{"formula": "Nb4Co3", "sg": "P6/mmm", "xc": "PET-OMat-S (machine-learned potential)", "bulk modulus B0 [GPa]": 187}
{"formula": "alpha-cristobalite GeO2", "sg": "P41212", "case": "(001) surface, 9.0 Å film", "xc": "hybrid DFT (HSE06)", "calculated band gap [eV]": 3.95, "lab value": "bulk GeO2 (amorphous): optical gap = 5.63 eV"}
{"formula": "CsGeTaS5", "sg": "P-1", "xc": "SG4", "calculated minimum direct band gap [eV]": 1.107}
{"formula": "intermetallic Ta4W", "sg": "I4/m", "xc": "r2SCAN+SOC", "volume [Å3/atom]": 17.6}
{"formula": "ZrPd6Au2", "sg": "C2/m", "case": "(100) surface, 16.8 Å film", "xc": "DFT (r2SCAN)", "calculated band gap [eV]": 0.00}
{"formula": "ordered Ta0.5Nb0.5FeB", "sg": "Amm2", "case": "neutral Ta vacancy, 30-atom cell", "xc": "DFT (PBEsol)", "electronic density of states near the Fermi level (within about 0.4 eV) [states/eV per atom]": 0.513, "near-EF spin polarization [%]": -8.77, "M_tot per cell [Bohr magnetons]": 19.58, "highest spin magnetic moment among all atomic sites [Bohr magnetons]": 2.265}
{"formula": "intermetallic La13Zn2", "sg": "P-1", "case": "Cd-on-Zn substitution, 1 in 4", "xc": "DFT (r2SCAN)", "length of lattice vector a [Å]": 6.730, "unit-cell edge length b [Å]": 8.956, "unit cell dimension c [Å]": 9.479, "mean dopant–neighbour distance over the 8 closest atoms [Å]": 3.401, "relative variation of the volume per atom [%]": 0.753}
{"formula": "WAu", "sg": "Pm-3m", "case": "(110) surface, 9.0 Å film", "xc": "DFT (r2SCAN)", "surface formation energy [J/m2]": 0.58}